{"formula": "Bi3SbSe6", "case": "neutral Bi vacancy (site 2 of 3) in a sheet, 20-atom cell", "xc": "PBE+D4", "remark": "doubtful", "work function [eV]": 6.23}